* TaP (I41md), -2.4% uniaxial strain along [100]: PBEsol volume 15 A^3/atom